formula & symmetry & case & method & result \\
\hline
ZnAlPS & R3m, #160 & - & LDA & harmonic mean of the directional hole effective masses 0.347 mₑ \\
CoCuSnBi(11$\bar{2}$0) slab & P3m1, #156 & 8.1 Å film & PBEsol & specific surface energy 1.12 J m-2 \\
NaIBr$_{3}$(100) slab & P$\bar{1}$, #2 & 11.1 Å film & WC & calculated lowest direct band-gap energy E$_{dir}$ 1.343 eV \\
beta-Zn$_{3}$As$_{2}$O$_{6}$ & - & - & TM & electron effective mass m* 0.95 mₑ \\
Np$_{4}$As$_{3}$P & Im$\bar{3}$m, #229 & - & HSE06 & electronic DOS in a window of about ±0.4 eV centered on the Fermi energy 0.607 states/eV per atom; spin polarization around the Fermi energy 81.75 %; largest local magnetic moment (spin contribution) 3.647 Bohr magnetons \\
Sr6AlGa3As8 & P1 & - & PBEsol & heat of formation -0.89 eV/atom \\
La$_{2}$PtCuGe$_{4}$ & Amm2, #38 & - & PBEsol & frequency of the lowest Γ-point optical mode (negative values denote imaginary frequencies) 47.40 1/cm \\
Au$_{7}$Bi & Fm$\bar{3}$m, #225 & neutral gold vacancy (VAu) (next to 10 Au and 2 Bi), 32-atom cell & r2SCAN & electronic DOS in a window of about ±0.4 eV centered on the Fermi energy 0.329 states/eV per atom \\
Sc$_{6}$Cu$_{2}$O & P2$_{1}$/c, #14 & lithium-for-copper substitution (LiCu), 1 in 8 & HSE06 & calculated largest spacing between adjacent energy levels near the Fermi level 0.220 eV; calculated electronic gap between occupied and empty levels 0.220 eV \\
CsCo$_{3}$O$_{6}$ & C2/m, #12 & neutral oxygen vacancy (VO) (site 1 of 2), 30-atom cell & LDA & electronic DOS in a window of about ±0.4 eV centered on the Fermi energy 0.864 states/eV per atom \\
Sc$_{2}$PtSn(010) slab & P2$_{1}$/m, #11 & 4.4 Å film & r²SCAN+SOC & electron affinity χ 3.79 eV \\
Ba$_{2}$PdSn$_{3}$ & Fmmm, #69 & neutral palladium vacancy (VPd), 24-atom cell & vdW-DF2 & electronic DOS in a window of about ±0.4 eV centered on the Fermi energy 0.588 states/eV per atom \\